Calculated properties

1. Cs₂Au₂BeAs₂ (C2/m, monoclinic): r2SCAN meta-GGA mass per unit volume 5.51 g/cc, cohesive energy 3.01 eV atom⁻¹
2. UAuGe (P6₃/mmc, hexagonal): r2SCAN meta-GGA mass per unit volume 12.68 g/cc, formation energy ΔEcp relative to the most competing phases -46 meV per atom, cohesive energy 4.74 eV atom⁻¹, density of states at the Fermi level 0.88 per eV per atom
3. ScNiBe (Cmcm, orthorhombic): r2SCAN meta-GGA mass per unit volume 4.81 g/cc, cohesive energy 4.54 eV atom⁻¹, density of states at the Fermi level 0.65 per eV per atom
4. LiV₂S₄ (C2/m, monoclinic): r2SCAN meta-GGA mass per unit volume 3.27 g/cc, formation energy ΔEcp relative to the most competing phases -9 meV per atom, cohesive energy 4.49 eV atom⁻¹, density of states at the Fermi level 0.38 per eV per atom
5. Ag3Sb4O13 (R3m): r2SCAN meta-GGA mass per unit volume 6.20 g/cc, formation energy ΔEcp relative to the most competing phases 109 meV per atom, cohesive energy 3.80 eV atom⁻¹
6. Cs2CrO3 (C2/c): r²SCAN+U mass per unit volume 5.20 g/cc, formation energy ΔEcp relative to the most competing phases 37 meV per atom
7. GdRu3B2 (P6/mmm): DFT (PBE) mass per unit volume 10.02 g/cc, formation energy ΔEcp relative to the most competing phases -4 meV per atom, cohesive energy 6.52 eV atom⁻¹, density of states at the Fermi level 0.62 per eV per atom
8. U₂Ir₂SnGe₃ (Immm, orthorhombic): DFT (PBE) mass per unit volume 12.36 g/cc, formation energy ΔEcp relative to the most competing phases 64 meV per atom, cohesive energy 5.59 eV atom⁻¹, density of states at the Fermi level 1.28 per eV per atom
9. Rb₂CuFeCl₆ (Fm-3m, cubic): r²SCAN+U+rVV10 mass per unit volume 3.57 g/cc
10. Ni₂PtAl₃ (P-3m1, trigonal): r2SCAN meta-GGA mass per unit volume 8.58 g/cc, formation energy ΔEcp relative to the most competing phases 33 meV per atom, cohesive energy 5.08 eV atom⁻¹, density of states at the Fermi level 0.39 per eV per atom
11. ZrMoSi (Pnma): r2SCAN meta-GGA mass per unit volume 7.07 g/cc, formation energy ΔEcp relative to the most competing phases -61 meV per atom, cohesive energy 6.09 eV atom⁻¹, density of states at the Fermi level 0.42 per eV per atom
12. Fe₂ClF₅ (Imm2, orthorhombic): r²SCAN+rVV10 mass per unit volume 3.64 g/cc, formation energy ΔEcp relative to the most competing phases 47 meV per atom, cohesive energy 4.30 eV atom⁻¹
13. RbMn₂PTe (I4mm, tetragonal): DFT (PBEsol) mass per unit volume 4.95 g/cc
14. ZnTe (R3c, rhombohedral): DFT (PBE) mass per unit volume 4.46 g/cc, cohesive energy 2.06 eV atom⁻¹; vs experiment: ZnTe (F-43m): density 5.6 g/cm³, cohesive energy 2.4 eV per atom
15. FeOF (Pmn2₁, orthorhombic): DFT (PBEsol) mass per unit volume 4.76 g/cc; vs experiment: FeOF (rutile, P42/mnm): density 4.56 g/cm³ (X-ray density, X-ray cell)
16. Ho9Tl7 (I-42m): DFT (PBE) mass per unit volume 10.74 g/cc, formation energy ΔEcp relative to the most competing phases 42 meV per atom, density of states at the Fermi level 0.91 per eV per atom
17. Mg₅Ni₂O₈ (P-1, triclinic): r²SCAN+U mass per unit volume 4.25 g/cc, formation energy ΔEcp relative to the most competing phases 48 meV per atom
18. Ra₂NbMoO₆ (Fm-3m, cubic): r2SCAN meta-GGA mass per unit volume 8.60 g/cc, cohesive energy 6.03 eV atom⁻¹
19. Ti₂WC₃ (P6₃/mmc, hexagonal): r2SCAN meta-GGA mass per unit volume 8.64 g/cc, formation energy ΔEcp relative to the most competing phases -12 meV per atom, cohesive energy 7.44 eV atom⁻¹, density of states at the Fermi level 0.04 per eV per atom
20. AgFeO(SO4) (C2/c): r2SCAN meta-GGA mass per unit volume 4.81 g/cc, formation energy ΔEcp relative to the most competing phases 55 meV per atom, cohesive energy 4.35 eV atom⁻¹
21. TiNS₄ (P-1, triclinic): r²SCAN+rVV10 mass per unit volume 2.41 g/cc, formation energy ΔEcp relative to the most competing phases 72 meV per atom, cohesive energy 4.38 eV atom⁻¹
22. Mn₅As₂Se₂ (P-4m2, tetragonal): r2SCAN meta-GGA mass per unit volume 4.78 g/cc, cohesive energy 3.62 eV atom⁻¹
23. NaGdCu₆O₈ (Pm-3, cubic): r2SCAN meta-GGA mass per unit volume 6.72 g/cc, formation energy ΔEcp relative to the most competing phases 15 meV per atom, cohesive energy 4.50 eV atom⁻¹
24. BaAgSn (P6₃/mmc, hexagonal): r2SCAN meta-GGA mass per unit volume 6.12 g/cc, formation energy ΔEcp relative to the most competing phases 37 meV per atom, cohesive energy 3.25 eV atom⁻¹, density of states at the Fermi level 1.01 per eV per atom